Simulation summary

compound, space group, theory, result
Sb3SeS3, "P-1, No. 2", r2SCAN+rVV10, Sb 5s electron count per atom (filled states) 1.8; mean energy of the filled antimony 5s states measured from the Fermi level -9.07 eV; Sb 5p electron count per atom (filled states) 2.5; Se 4p electron count per atom (filled states) 4.4; mean energy of the filled selenium 4p states measured from the Fermi level -2.82 eV; S 3p electron count per atom (filled states) 4.6
C4H10BrNO, "P2_1/c, No. 14", r2SCAN+rVV10, "density of states effective mass for electrons 1.8 m₀; effective density of states for electrons at T = 300 K 6e+19 cm⁻³; energy difference between the first and second conduction bands 0.21 eV; effective hole mass 17 m₀; m*_DOS,h 14 m₀; effective density of states at the valence band edge at 300 K 1.3e+21 cm⁻³"
Ba3Sr3Sb4As2, "P-62m, No. 189", r2SCAN+rVV10, size of the Sr NMR quadrupolar coupling CQ 17.1 MHz; frequency of the uppermost Sr NQR line 2.84 MHz; Vzz(Sb) 44.2 ×10²¹ V/m²; ηQ(Sb) 0.00; size of the Sb NMR quadrupolar coupling CQ 580 MHz; frequency of the uppermost Sb NQR line 174 MHz
C6H6ClO2PSn, "P-1, No. 2", r2SCAN+rVV10 shifted to the HSE06 gap, n∞ 1.86; high-frequency relative permittivity 3.45; 589 nm refractive index 1.91; double refraction at long wavelengths 0.193; optical birefringence at 589 nm 0.215; V-number 24
Li7Nb8O24, "P1, No. 1", HSE, calculated VBM–CBM gap 2.2 eV
Rb3PmSb2Te6, "C2/m, No. 12", r2SCAN+rVV10, hole effective mass along the a axis 0.46 m₀; hole effective mass along the b axis 0.51 m₀; mh* (⊥ ab plane) 39 m₀
HfZr3Ru4, R-3m, r²SCAN, average Bader charge of Hf 1.55 e; average Bader charge of Zr 1.56 e; average Bader charge of Ru -1.56 e
Y3As2P, "Fddd, No. 70", r²SCAN, product of resistivity and electron mean free path along the least favourable axis 112 ×10⁻¹⁶ Ω m²